Ba2Cu2HfSeS4 (space group C2/m) | SOGGA | mixing energy relative to Ba2Cu2HfS5 and Ba2Cu2HfSe5 in the C2/m structure: 12.52 meV atom⁻¹